formula & symmetry & system & method & harmonic average of the effective mass of holes over crystal directions [m_0] & strain energy per atom [meV atom⁻¹] & shear stress [GPa] \\
\hline
Ba2 Bi1 Li2 Sb1 & P$\bar{6}$m2, no. 187 & strained +1.5% in shear between [0001] and [11$\bar{2}$0] & PBEsol & 0.149 & 0.596 & 0.403 \\